{"compound": "Ca2Pd2Si", "space_group": "Fdd2, No. 43", "method": "r2SCAN meta-GGA", "absolute value of eQV_zz/h at the palladium nucleus [MHz]": 211, "Pd NQR frequency ν_NQR (highest line) [MHz]": 57.3, "principal component of the electric field gradient at the silicon site [×10²¹ V/m²]": -1.85, "EFG asymmetry (Si)": 0.78}
{"compound": "BaSrPd", "space_group": "Imma, No. 74", "method": "r2SCAN meta-GGA", "absolute value of eQV_zz/h at the strontium nucleus [MHz]": 43.0, "Sr NQR frequency ν_NQR (highest line) [MHz]": 6.75, "principal component of the electric field gradient at the palladium site [×10²¹ V/m²]": -1.87, "EFG asymmetry (Pd)": 0.67, "absolute value of eQV_zz/h at the palladium nucleus [MHz]": 29.9, "Pd NQR frequency ν_NQR (highest line) [MHz]": 8.35}
{"compound": "CsNaOs2O8", "space_group": "P-3m1", "method": "r2SCAN meta-GGA", "absolute value of eQV_zz/h at the sodium nucleus [MHz]": 0.430, "Na NQR frequency ν_NQR (highest line) [MHz]": 0.220}
{"compound": "Zr2NbRh5", "space_group": "Pbam", "method": "r2SCAN meta-GGA", "absolute value of eQV_zz/h at the niobium nucleus [MHz]": 42.2, "Nb NQR frequency ν_NQR (highest line) [MHz]": 6.80}
{"compound": "NbRuB3", "space_group": "Cmcm, No. 63", "method": "r2SCAN meta-GGA", "absolute value of eQV_zz/h at the ruthenium nucleus [MHz]": 51.9, "Ru NQR frequency ν_NQR (highest line) [MHz]": 14.0}
{"compound": "KCu2Se2", "space_group": "I4/mmm", "method": "r2SCAN meta-GGA", "absolute value of eQV_zz/h at the copper nucleus [MHz]": 12.1, "Cu NQR frequency ν_NQR (highest line) [MHz]": 6.06, "principal component of the electric field gradient at the selenium site [×10²¹ V/m²]": -8.00, "EFG asymmetry (Se)": 0.00}
{"compound": "titanium pyroarsenate (TiAs2O7)", "space_group": "C2/c, No. 15", "method": "r2SCAN meta-GGA", "absolute value of eQV_zz/h at the arsenic nucleus [MHz]": 74.1, "As NQR frequency ν_NQR (highest line) [MHz]": 37.3}
{"compound": "Hf2ZrAuN", "space_group": "P4/mmm, No. 123", "method": "r2SCAN meta-GGA", "absolute value of eQV_zz/h at the zirconium nucleus [MHz]": 57.0, "Zr NQR frequency ν_NQR (highest line) [MHz]": 17.1, "principal component of the electric field gradient at the nitrogen site [×10²¹ V/m²]": -0.20, "EFG asymmetry (N)": 0.00, "absolute value of eQV_zz/h at the nitrogen nucleus [MHz]": 0.097, "N NQR frequency ν_NQR (highest line) [MHz]": 0.072}
{"compound": "MgPd2Al2", "space_group": "P-3m1, No. 164", "method": "r2SCAN meta-GGA", "absolute value of eQV_zz/h at the palladium nucleus [MHz]": 57.8, "Pd NQR frequency ν_NQR (highest line) [MHz]": 17.4, "principal component of the electric field gradient at the aluminum site [×10²¹ V/m²]": -3.03, "EFG asymmetry (Al)": 0.00, "absolute value of eQV_zz/h at the aluminum nucleus [MHz]": 10.7, "Al NQR frequency ν_NQR (highest line) [MHz]": 3.22}
{"compound": "Ti2Cu2In", "space_group": "P4/mbm", "method": "r2SCAN meta-GGA", "absolute value of eQV_zz/h at the copper nucleus [MHz]": 13.6, "Cu NQR frequency ν_NQR (highest line) [MHz]": 6.86, "principal component of the electric field gradient at the indium site [×10²¹ V/m²]": 9.34, "EFG asymmetry (In)": 0.01, "absolute value of eQV_zz/h at the indium nucleus [MHz]": 174, "In NQR frequency ν_NQR (highest line) [MHz]": 29.1}
{"compound": "RbNa2GeF8", "space_group": "P2/m", "method": "r2SCAN meta-GGA", "absolute value of eQV_zz/h at the sodium nucleus [MHz]": 2.13, "Na NQR frequency ν_NQR (highest line) [MHz]": 1.13, "principal component of the electric field gradient at the germanium site [×10²¹ V/m²]": -0.48, "EFG asymmetry (Ge)": 0.71, "absolute value of eQV_zz/h at the germanium nucleus [MHz]": 2.27, "Ge NQR frequency ν_NQR (highest line) [MHz]": 0.363}
{"compound": "ordered Sr0.5Ca0.5Ag2", "space_group": "Imm2, No. 44", "method": "r2SCAN meta-GGA", "absolute value of eQV_zz/h at the calcium nucleus [MHz]": 0.181, "Ca NQR frequency ν_NQR (highest line) [MHz]": 0.039}
{"compound": "Rb2Ca(SeO3)2", "space_group": "R-3m", "method": "r2SCAN meta-GGA", "absolute value of eQV_zz/h at the oxygen nucleus [MHz]": 8.35, "O NQR frequency ν_NQR (highest line) [MHz]": 2.50}
{"compound": "Ho4Ni2InGe4", "space_group": "C2/m, No. 12", "method": "r2SCAN meta-GGA", "absolute value of eQV_zz/h at the indium nucleus [MHz]": 147, "In NQR frequency ν_NQR (highest line) [MHz]": 24.1}
{"compound": "Sr2SbI", "space_group": "R-3m, No. 166", "method": "r2SCAN+rVV10", "absolute value of eQV_zz/h at the antimony nucleus [MHz]": 75.1, "Sb NQR frequency ν_NQR (highest line) [MHz]": 22.5, "principal component of the electric field gradient at the iodine site [×10²¹ V/m²]": -5.28, "EFG asymmetry (I)": 0.00, "absolute value of eQV_zz/h at the iodine nucleus [MHz]": 87.8, "I NQR frequency ν_NQR (highest line) [MHz]": 26.3}
{"compound": "CrNiRhIr", "space_group": "Pmm2, No. 25", "method": "r2SCAN meta-GGA", "absolute value of eQV_zz/h at the nickel nucleus [MHz]": 10.2, "Ni NQR frequency ν_NQR (highest line) [MHz]": 5.15, "principal component of the electric field gradient at the rhodium site [×10²¹ V/m²]": -3.09, "EFG asymmetry (Rh)": 0.82}
{"compound": "ScMn2Co9", "space_group": "R-3m, No. 166", "method": "r2SCAN meta-GGA", "absolute value of eQV_zz/h at the manganese nucleus [MHz]": 5.54, "Mn NQR frequency ν_NQR (highest line) [MHz]": 1.66}
{"compound": "Pb3MnBr6Cl2", "space_group": "C2/m", "method": "r2SCAN+U+rVV10", "absolute value of eQV_zz/h at the chlorine nucleus [MHz]": 13.7, "Cl NQR frequency ν_NQR (highest line) [MHz]": 7.68}
{"compound": "TlCaAsCl6", "space_group": "P312, No. 149", "method": "r2SCAN+rVV10", "absolute value of eQV_zz/h at the chlorine nucleus [MHz]": 25.4, "Cl NQR frequency ν_NQR (highest line) [MHz]": 13.0}
{"compound": "KInAl2Cl8", "space_group": "R-3, No. 148", "method": "r2SCAN+rVV10", "absolute value of eQV_zz/h at the indium nucleus [MHz]": 12.6, "In NQR frequency ν_NQR (highest line) [MHz]": 2.10, "principal component of the electric field gradient at the aluminum site [×10²¹ V/m²]": -0.23, "EFG asymmetry (Al)": 0.00, "absolute value of eQV_zz/h at the aluminum nucleus [MHz]": 0.831, "Al NQR frequency ν_NQR (highest line) [MHz]": 0.249}
{"compound": "NaCa6TiSi4O16(O2)", "space_group": "P-1, No. 2", "method": "r2SCAN meta-GGA", "absolute value of eQV_zz/h at the titanium nucleus [MHz]": 59.1, "Ti NQR frequency ν_NQR (highest line) [MHz]": 12.6}
{"compound": "PbPdTeO6", "space_group": "P-31c, No. 163", "method": "r2SCAN meta-GGA", "absolute value of eQV_zz/h at the oxygen nucleus [MHz]": 8.36, "O NQR frequency ν_NQR (highest line) [MHz]": 2.42}
{"compound": "GdTiO3", "space_group": "Pnma, No. 62", "method": "r2SCAN+U", "absolute value of eQV_zz/h at the titanium nucleus [MHz]": 39.3, "Ti NQR frequency ν_NQR (highest line) [MHz]": 7.98}
{"compound": "RbCoRhCl6", "space_group": "C2, No. 5", "method": "r2SCAN+U+rVV10", "absolute value of eQV_zz/h at the cobalt nucleus [MHz]": 85.8, "Co NQR frequency ν_NQR (highest line) [MHz]": 18.4, "principal component of the electric field gradient at the rhodium site [×10²¹ V/m²]": 1.04, "EFG asymmetry (Rh)": 0.16}
{"compound": "CuZnNiF6", "space_group": "P42nm, No. 102", "method": "r2SCAN+U", "absolute value of eQV_zz/h at the zinc nucleus [MHz]": 9.62, "Zn NQR frequency ν_NQR (highest line) [MHz]": 2.61, "principal component of the electric field gradient at the nickel site [×10²¹ V/m²]": -3.91, "EFG asymmetry (Ni)": 0.02, "absolute value of eQV_zz/h at the nickel nucleus [MHz]": 15.3, "Ni NQR frequency ν_NQR (highest line) [MHz]": 7.65}
{"compound": "TlPbNpCl6", "space_group": "P-31c, No. 163", "method": "r2SCAN+U", "absolute value of eQV_zz/h at the chlorine nucleus [MHz]": 9.48, "Cl NQR frequency ν_NQR (highest line) [MHz]": 4.94}
{"compound": "LaY3Cu2", "space_group": "P4/mmm, No. 123", "method": "r2SCAN meta-GGA", "absolute value of eQV_zz/h at the copper nucleus [MHz]": 2.59, "Cu NQR frequency ν_NQR (highest line) [MHz]": 1.30}
{"compound": "Mg2RuRhAs2", "space_group": "Ibam", "method": "r2SCAN meta-GGA", "absolute value of eQV_zz/h at the arsenic nucleus [MHz]": 91.6, "As NQR frequency ν_NQR (highest line) [MHz]": 45.9}
{"compound": "KCuTiTeSe2", "space_group": "Cmcm, No. 63", "method": "r2SCAN+rVV10", "absolute value of eQV_zz/h at the copper nucleus [MHz]": 8.27, "Cu NQR frequency ν_NQR (highest line) [MHz]": 4.66, "principal component of the electric field gradient at the titanium site [×10²¹ V/m²]": 2.44, "EFG asymmetry (Ti)": 0.56, "absolute value of eQV_zz/h at the titanium nucleus [MHz]": 14.6, "Ti NQR frequency ν_NQR (highest line) [MHz]": 3.02}
{"compound": "Ta6CoAl2", "space_group": "P-62m, No. 189", "method": "r2SCAN meta-GGA", "absolute value of eQV_zz/h at the aluminum nucleus [MHz]": 7.63, "Al NQR frequency ν_NQR (highest line) [MHz]": 2.29}
{"compound": "K3Zn4F12", "space_group": "Im-3m", "method": "r2SCAN meta-GGA", "absolute value of eQV_zz/h at the zinc nucleus [MHz]": 1.15, "Zn NQR frequency ν_NQR (highest line) [MHz]": 0.345, "principal component of the electric field gradient at the fluorine site [×10²¹ V/m²]": 13.4, "EFG asymmetry (F)": 0.07}
{"compound": "Cu2SF", "space_group": "R-3m, No. 166", "method": "r2SCAN meta-GGA", "absolute value of eQV_zz/h at the sulfur nucleus [MHz]": 17.7, "S NQR frequency ν_NQR (highest line) [MHz]": 8.86, "principal component of the electric field gradient at the fluorine site [×10²¹ V/m²]": 14.4, "EFG asymmetry (F)": 0.00}